When CdZn$_{2}$STe$_{2}$ (space group #119) is calculated with PBEsol, the bulk elastic modulus is 53 GPa.
We ran LDA on the (11-20) face of InScO$_{3}$ (space group #160) (d$_{slab}$ = 3.4 Å) and found that its EA is 3.8 eV.
We ran PET-OMat-S (machine-learned potential) on a La substitutional on Ba (LaBa) in BaAu$_{2}$O$_{2}$ (space group #70) (substituted fraction x = 1/6) and found that its energy of substitution is -1.0 eV.
We ran LDA on CsNiC$_{2}$N$_{2}$Br (space group #139) and found that its magnetic moment is 0.1 μ_B/atom.